Simulation summary

Task: estimate the SCAN result for D022 TaAl3 (I4/mmm) (at 4 GPa).
Answer: electronic DOS in a window of about ±0.2 eV centered on the Fermi energy 0.119 states/eV per atom

Q: What does DFT-LDA give for SmY (P63/mmc) (remark: not the ground state)?
A: The electronic DOS in a window of about ±0.2 eV centered on the Fermi energy is 2.943 states/eV per atom, the average Fermi velocity is 0.986 10⁵ m/s, the spin polarization near the Fermi level is 53.50 % and the max. atomic spin moment ms is 6.463 Bohr magnetons.

Task: estimate the r2SCAN meta-GGA result for Au1 Si3 Sr1 (I4mm).
Answer: electronic DOS in a window of about ±0.2 eV centered on the Fermi energy 0.228 states/eV per atom

Task: estimate the WC result for Hg1 Y1 (R-3m).
Answer: electronic DOS in a window of about ±0.2 eV centered on the Fermi energy 0.869 states/eV per atom, average Fermi velocity 4.974 10⁵ m/s and energy relative to the CsCl-type phase 169.8 meV/atom

Q: What does DFT-LDA give for FeNbS4 (P-6m2)?
A: The electronic DOS in a window of about ±0.2 eV centered on the Fermi energy is 0.716 states/eV per atom, the spin polarization near the Fermi level is -12.39 % and the max. atomic spin moment ms is 1.239 Bohr magnetons.

Q: What does r2SCAN+rVV10 give for Al1 N2 P1 (P-6m2) (using the AlBN₂ cell parameters)?
A: The electronic DOS in a window of about ±0.2 eV centered on the Fermi energy is 0.295 states/eV per atom and the average Fermi velocity is 7.238 10⁵ m/s.

Task: estimate the r2SCAN meta-GGA result for fcc Ag.
Answer: electronic DOS in a window of about ±0.2 eV centered on the Fermi energy 0.259 states/eV per atom and average Fermi velocity 14.67 10⁵ m/s

Q: What does LAK give for WN (P63/mmc)?
A: The electronic DOS in a window of about ±0.2 eV centered on the Fermi energy is 0.373 states/eV per atom and the average Fermi velocity is 8.480 10⁵ m/s.

Q: What does DFT (PBE) give for cubic ZrN?
A: The electronic DOS in a window of about ±0.2 eV centered on the Fermi energy is 0.329 states/eV per atom and the average Fermi velocity is 10.26 10⁵ m/s.

Task: estimate the DFT-LDA result for WTiO4 (Cmmm) (+2% biaxial strain in the (010) plane, other dimensions held).
Answer: electronic DOS in a window of about ±0.2 eV centered on the Fermi energy 0.682 states/eV per atom

Task: estimate the DFT-LDA result for a free-standing 2D crystal of S3 Se1 V2.
Answer: electronic DOS in a window of about ±0.2 eV centered on the Fermi energy 0.784 states/eV per atom and max. atomic spin moment ms 0.000 Bohr magnetons

Q: What does r2SCAN meta-GGA give for Sn2Pb5Si (P3m1)?
A: The electronic DOS in a window of about ±0.2 eV centered on the Fermi energy is 0.249 states/eV per atom.

Task: estimate the DFT (PBEsol) result for Br1 Cd1 Sb1 Sn1 (Pmmn) (uniaxially strained by -1.5% along [010]).
Answer: electronic DOS in a window of about ±0.2 eV centered on the Fermi energy 0.274 states/eV per atom, strain energy per atom 0.440 meV/atom and stress along the uniaxial loading direction (positive for tension) -0.357 GPa

Q: What does RPBE give for MgCu2-type BaPd₂ (remark: doubtful)?
A: The electronic DOS in a window of about ±0.2 eV centered on the Fermi energy is 0.251 states/eV per atom.

Task: estimate the PBEsol+U result for Cu1 Ge1 O2 (P4/nmm).
Answer: electronic DOS in a window of about ±0.2 eV centered on the Fermi energy 0.238 states/eV per atom

Q: What does AM05 give for PdCoOS (R3m) (-2.4% uniaxial strain along [0001]) (remark: doubtful)?
A: The electronic DOS in a window of about ±0.2 eV centered on the Fermi energy is 0.363 states/eV per atom.

Q: What does BLYP give for ThPb (I41/amd)?
A: The electronic DOS in a window of about ±0.2 eV centered on the Fermi energy is 1.230 states/eV per atom and the average Fermi velocity is 3.137 10⁵ m/s.

Q: What does TPSS give for ZrSi3C2Ge2 (P3m1)?
A: The electronic DOS in a window of about ±0.2 eV centered on the Fermi energy is 0.294 states/eV per atom.

Task: estimate the SCAN result for Bi2 Ga2 In1 P1 (I-4m2) (using the InGa₂PSb₂ cell parameters).
Answer: electronic DOS in a window of about ±0.2 eV centered on the Fermi energy 0.105 states/eV per atom

Q: What does DFT (PBE) give for Ga2 Mn1 Mo1 (P2₁/m)?
A: The electronic DOS in a window of about ±0.2 eV centered on the Fermi energy is 0.585 states/eV per atom, the spin polarization near the Fermi level is -7.31 % and the max. atomic spin moment ms is 2.528 Bohr magnetons.

Q: What does DFT (PBE) give for Hf1 S4 V1 (P-4m2)?
A: The electronic DOS in a window of about ±0.2 eV centered on the Fermi energy is 0.531 states/eV per atom, the spin polarization near the Fermi level is 85.83 % and the max. atomic spin moment ms is 1.275 Bohr magnetons.

Q: What does rSCAN give for Bi1 Li1 Pt1 Rh1 (F-43m) (remark: doubtful: the average over energy may be far from the value at the Fermi level itself, and can even change the other way)?
A: The electronic DOS in a window of about ±0.2 eV centered on the Fermi energy is 0.871 states/eV per atom.

Q: What does PBE+D3(BJ) give for As1 In1 (P4/nmm) (remark: doubtful)?
A: The electronic DOS in a window of about ±0.2 eV centered on the Fermi energy is 0.188 states/eV per atom and the average Fermi velocity is 4.862 10⁵ m/s.

Q: What does DFT (PBEsol) give for Ag1 Co1 Cu2 (Pmmm)?
A: The electronic DOS in a window of about ±0.2 eV centered on the Fermi energy is 0.952 states/eV per atom, the spin polarization near the Fermi level is -67.93 % and the max. atomic spin moment ms is 1.594 Bohr magnetons.

Q: What does r2SCAN meta-GGA give for Cl2 S1 Si1 (C2/m)?
A: The electronic DOS in a window of about ±0.2 eV centered on the Fermi energy is 0.187 states/eV per atom.

Task: estimate the rev-vdW-DF2 result for WC-type MoN (P-6m2).
Answer: electronic DOS in a window of about ±0.2 eV centered on the Fermi energy 0.553 states/eV per atom, average Fermi velocity 6.199 10⁵ m/s and energy relative to the NiAs-type phase 85.29 meV/atom

Task: estimate the PBE+D3 result for AuCu3-type LaBi₃.
Answer: electronic DOS in a window of about ±0.2 eV centered on the Fermi energy 0.559 states/eV per atom

Task: estimate the DFT (PBEsol) result for C5 Ta1 Ti4 (R-3m) (+3% axial strain along [0001] at fixed cross-section).
Answer: electronic DOS in a window of about ±0.2 eV centered on the Fermi energy 0.237 states/eV per atom, strain energy per atom 14.26 meV/atom and stress along the uniaxial loading direction (positive for tension) 14.93 GPa

Q: What does r2SCAN meta-GGA give for In2 S1 Te1 (R-3m)?
A: The electronic DOS in a window of about ±0.2 eV centered on the Fermi energy is 0.474 states/eV per atom and the average Fermi velocity is 7.343 10⁵ m/s.

Q: What does DFT (PBEsol) give for Hf1 N3 V1 Zr1 (Imm2)?
A: The electronic DOS in a window of about ±0.2 eV centered on the Fermi energy is 0.471 states/eV per atom, the spin polarization near the Fermi level is 19.77 % and the max. atomic spin moment ms is 1.110 Bohr magnetons.

Task: estimate the LDA (VWN) result for Ni2CuSn (R3m).
Answer: electronic DOS in a window of about ±0.2 eV centered on the Fermi energy 0.485 states/eV per atom

Task: estimate the DFT (PBEsol) result for C5 Mo4 W1 (Amm2) (+0.8% equibiaxial strain in (001)).
Answer: electronic DOS in a window of about ±0.2 eV centered on the Fermi energy 0.205 states/eV per atom, strain energy per atom 3.323 meV/atom and mean in-plane stress σ∥ (positive = tensile) 6.539 GPa